DFT results

When CsCdSbCl6 (P312, no. 149) is calculated with DD-RSH-CAM, the theoretical bandgap is 5.86 eV.
When NaHClBr (Cm, no. 8) (+0.75% biaxial strain in the (100) plane) is calculated with r²SCAN+D3(BJ), the mean atomic volume is 24.5 Å^3/atom.
We ran GGA-PBEsol on Rb2TaNbS6 (Imm2, no. 44) and found that its ε∞ (isotropic average) is 6.661 and its zero-frequency electronic refractive index (directional average) is 2.581.
We ran r²SCAN on ZnGeO3 (R-3, no. 148) (on the lattice of ZnSnO3) and found that its min. optical phonon freq. at Γ (imag. as negative) is 56.04 1/cm, its ε∞ (isotropic average) is 4.513 and its zero-frequency electronic refractive index (directional average) is 2.124.
We ran PET-OMat-S (machine-learned potential) on Zr4AlSn (I422, no. 97) and found that its mean atomic volume is 22.0 Å^3/atom.
We ran LDA on BiIn2SbTe6 (Cm) (remark: doubtful: it includes the strain energy of another functional's geometry) and found that its formation enthalpy is -0.18 eV per atom.
When inverse Heusler Fe2CoSi (F-43m, no. 216) (+1.5% biaxial strain in the (001) plane, other dimensions held) is calculated with SCAN, the DOS within ~0.2 eV of EF is 0.382 states/eV per atom, the average Fermi velocity is 4.266 10⁵ m/s, the spin polarization around the Fermi energy is 48.12 % and the largest on-site spin moment is 2.794 μB.
We ran SevenNet-l3i5 (machine-learned potential) on MgSnSeO6 (P312, no. 149) and found that its formation enthalpy is -1.34 eV per atom.
We ran PET-MAD-S 1.6 (machine-learned potential) on In4Al2PSb5 (P3m1, no. 156) and found that its K0 is 48 GPa.
We ran HSE06+BSE on hexagonal LiIO3 (+0.8% biaxial strain in the (0001) plane) and found that its binding energy of the first direct exciton is 1.185 eV, its lowest bright exciton energy is 4.185 eV and its BSE refractive index at 589 nm is 2.064. Experiment gives unstrained LiIO3 (P63) a refractive index of 1.86 (single crystal).
When rocksaline MgMoN2 is calculated with HSE, the theoretical smallest direct gap is 2.438 eV.
When Y2Ru2Zn (Immm) is calculated with GGA-PBEsol, the DOS within ~0.2 eV of EF is 0.848 states/eV per atom, the modulus of rigidity (Hill average) is 36.00 GPa, the modulus of elasticity (Hill average) is 97.77 GPa, the Poisson's ratio (Hill) is 0.358, the vL (polycrystal) is 4.607 km/s and the transverse acoustic velocity vT in polycrystalline form is 2.168 km/s.